According to DFT (r2SCAN), tetragonal Y2IrAl4Ge2 (space group I4/mmm, #139) has a volume of 19 Å³/atom.
At the DFT (r2SCAN) level, cubic YbRh3C (space group Pm-3m, #221) shows a volume of 14 Å³/atom.
According to DFT (r2SCAN), orthorhombic RhCu5Zn6 (space group Cmmm, #65) has a volume of 13 Å³/atom.
At the DFT (r2SCAN) level, monoclinic Ba2MgAl2 (space group C2/m, #12) shows a volume of 34 Å³/atom.